First-principles data

According to transition-state theory on HSE06-D3(BJ)//r2SCAN+rVV10 with a CCSD(T) cluster correction, the etch step (*O)3Si(OH) + HF(g) + NH3(g) → (*O)3SiF + H2O(g) + NH3(g) (HF replacing OH, with NH3 as the proton's relay) on amorphous SiO2 carrying 2.1 O-bound trimethylsilyl groups and 2.1 OH on each square nanometer (at the Si that starts bonded to O at 1.60, O at 1.61, O at 1.62 and O at 1.65 Å, whose 1.62 Å bond breaks, 1.45 nm² cell) (remark: r2SCAN+rVV10 missed its lab check on barriers; a proton is already shared or passed in the adsorbed state; one patch of a glass that a learned potential made; one site of one small amorphous model; the products lie above the transition state) has a log₁₀[k(25 °C)/s⁻¹] for reaction from the adsorbed complex of -3.8, a log₁₀[k(250 °C)/s⁻¹] for reaction from the adsorbed complex of 3.3 and a log₁₀[k(600 °C)/s⁻¹] for reaction from the adsorbed complex of 7.1.
According to transition-state theory on HSE06-D3(BJ)//r2SCAN+rVV10, the reaction N-H* + Ti(OEt)4 → N-Ti(OEt)3* + EtOH (first ligand exchange) on β-Si3N4(0001) slab with 6.0 NH2 and 6.0 NH surface sites per nm² (1.50 nm² cell) (remark: r2SCAN+rVV10 missed its lab check on barriers; the products lie above the transition state) has a log10(kf/s⁻¹) at 100 °C starting from the adsorbed pre-reaction complex of 5.0, a log10(kf/s⁻¹) at 200 °C starting from the adsorbed pre-reaction complex of 6.7, a log10(kf/s⁻¹) at 300 °C starting from the adsorbed pre-reaction complex of 7.8 and a log10(kf/s⁻¹) at 400 °C starting from the adsorbed pre-reaction complex of 8.5.
According to transition-state theory on rev-vdW-DF2//r2SCAN+rVV10, the reaction AlCl2* → AlCl* + Cl* (decomposition of an adsorbed fragment; the group's Cl moves to a surface Si atom that is three or more bonds from its site) at neighbouring atoms of two dimers in one row (Si-AlCl2 and Si-Cl) on otherwise clean Si(001)-2×1 (2.36 nm² cell) (remark: r2SCAN+rVV10 missed its lab check on barriers; a higher saddle may lie on the way; the surface rearranged as it relaxed) has a log₁₀(k/s⁻¹) for barrier crossing at 400 °C of 10.4, a log₁₀(k/s⁻¹) for barrier crossing at 600 °C of 10.8, a log₁₀(k/s⁻¹) for barrier crossing at 800 °C of 11.0 and a log₁₀(k/s⁻¹) for barrier crossing at 1000 °C of 11.2.
At the transition-state theory on r2SCAN+rVV10 level, the reaction CH2* → CH* + H* (decomposition of an adsorbed fragment; the group's H moves to a surface Ge atom that is three or more bonds from its site) bridging neighbouring atoms of two dimers in one row (Ge and Ge) on otherwise clean Si(001)-2×1 with a top layer of Ge (2.36 nm² cell) (remark: this method missed its lab check on barriers; a state with two lone dangling bonds may have a lower, spin-polarized form; the surface rearranged as it relaxed) shows a log₁₀(k/s⁻¹) for barrier crossing at 400 °C of -4.3, a log₁₀(k/s⁻¹) for barrier crossing at 600 °C of -0.2, a log₁₀(k/s⁻¹) for barrier crossing at 800 °C of 2.4 and a log₁₀(k/s⁻¹) for barrier crossing at 1000 °C of 4.2.
At the transition-state theory on rev-vdW-DF2//r2SCAN+rVV10 level, the reaction H2O → OH* + H* (dissociative adsorption) on uncovered TiN(100) surface (1.16 nm² cell) (remark: r2SCAN+rVV10 missed its lab check on barriers; its electronic state is in doubt) shows a lg(k/s⁻¹), adsorbed state → TS, at 400 °C of 9.9.
At the transition-state theory on r2SCAN+rVV10 level, the reaction C2H5* + H* → C2H6(g) (recombinative desorption) at a threefold atom at the trench's edge and the dimer atom that it bears (In-C2H5 and As-H) on β2 phase of the otherwise clean InAs(001)-(2×4) surface (2.96 nm² cell) (remark: this method missed its lab check on barriers; a higher saddle may lie on the way) shows a log10 of the rate constant in s⁻¹ at 400 °C of 1.5, a log10 of the rate constant in s⁻¹ at 550 °C of 3.6 and a log10 of the rate constant in s⁻¹ at 700 °C of 5.1.
At the transition-state theory on HSE06-D3(BJ)//r2SCAN+rVV10 level, the etch step (*Ge)(*GeH)2Ge(NH2) + HCl(g) → (*Ge)(*GeH)GeCl(NH2) + *GeH2 (HCl breaking the Ge-Ge chain bond) on Ge(110) surface with each topmost Ge atom bonded to one H atom (1.36 nm² cell) (remark: r2SCAN+rVV10 missed its lab check on barriers; a higher saddle may lie on the way; a proton is already shared or passed in the adsorbed state) shows a log₁₀[k(25 °C)/s⁻¹] for reaction from the adsorbed complex of -20.4, a log₁₀[k(250 °C)/s⁻¹] for reaction from the adsorbed complex of -6.0 and a log₁₀[k(600 °C)/s⁻¹] for reaction from the adsorbed complex of 1.8.
According to transition-state theory on ωB97M-V//r2SCAN+rVV10, the etch step *OH + *OH → *O + H2O(g) (H2O forming from OH and a neighbouring OH; once the site has reacted with 2 HCl) on m-ZrO2(-111), clean surface (1.33 nm² cell) (remark: not checked against measurements; the initial surface may have a lower form; the products lie above the transition state) has a log10 of the rate constant for crossing the barrier (in s⁻¹) at 25 °C of -13.1, a log10 of the rate constant for crossing the barrier (in s⁻¹) at 250 °C of -1.8 and a log10 of the rate constant for crossing the barrier (in s⁻¹) at 600 °C of 4.3.
According to transition-state theory on ωB97M-V//r2SCAN+rVV10, the reaction O-H* + SbCl3 → O-SbCl2* + HCl (first ligand exchange) on hydroxylated α-Al2O3(0001), with 15.3 bridging OH per nm² (1.37 nm² cell) (remark: r2SCAN+rVV10 missed its lab check on barriers; a higher saddle may lie on the way) has a lg(k/s⁻¹), adsorbed state → TS, at 400 °C of 5.9.
According to transition-state theory on r2SCAN+rVV10, the ligand transfer F* + AlH(CH3)2 → H* + AlF(CH3)2, which hands H to a top Hf atom (originally bonded to 6 F) on HfF4 (100) surface (1.52 nm² cell) (remark: this method missed its lab check on barriers; a higher saddle may lie on the way; a lower path may exist; the products lie above the transition state) has a log10 of the rate coefficient in s⁻¹ for crossing the activation barrier from the adsorbed state, 150 °C of 5.5, a log10 of the rate coefficient in s⁻¹ for crossing the activation barrier from the adsorbed state, 250 °C of 6.8 and a log10 of the rate coefficient in s⁻¹ for crossing the activation barrier from the adsorbed state, 350 °C of 7.7.
According to transition-state theory on r2SCAN+rVV10, the etch step *Ga + *OH + HCl(g) + H2O(g) → *Ga-Cl + H2O(g) + H2O(g) (HCl turning OH into H2O, with H2O as the proton's relay) on GaN(0001), with OH on three in four of the top Ga atoms and H2O on the rest (1.05 nm² cell) (remark: not checked against measurements; a barrierless path may exist; the polar slab has an unscreened field; the products lie above the transition state; the saddle may be that of another motion; the surface is metastable, as it has a lower form) has a lg(k/s⁻¹) at 25 °C, reactant state an intermediate of 2.2, a lg(k/s⁻¹) at 250 °C, reactant state an intermediate of 6.9 and a lg(k/s⁻¹) at 600 °C, reactant state an intermediate of 9.5.
At the transition-state theory on r2SCAN+rVV10 level, the reaction SiH3* → SiH2* + H* (decomposition of an adsorbed fragment; the group's H moves to a surface Si atom that is bonded to its site) at the two atoms of one dimer (Si-SiH3 and bare Si) on otherwise H-covered 2×1 surface of 3C-SiC(001) (1.52 nm² cell) (remark: this method missed its lab check on barriers) shows a log10 of the rate constant in s⁻¹ at 1100 °C of 9.2, a log10 of the rate constant in s⁻¹ at 1350 °C of 9.8 and a log10 of the rate constant in s⁻¹ at 1600 °C of 10.3.
According to transition-state theory on rev-vdW-DF2//r2SCAN+rVV10, the reaction MoCl4* → MoCl3* + Cl* (further dissociation; following MoCl5 → MoCl4* + Cl*; the grafted Mo is bonded to three Rh of the surface) on bare Rh(111) (0.99 nm² cell) (remark: not checked against measurements; its electronic state is in doubt; r2SCAN+rVV10's magnetism here may be an artefact) has a log10 of the rate constant in s⁻¹ at 100 °C of 8.9, a log10 of the rate constant in s⁻¹ at 200 °C of 9.7, a log10 of the rate constant in s⁻¹ at 300 °C of 10.2 and a log10 of the rate constant in s⁻¹ at 400 °C of 10.6.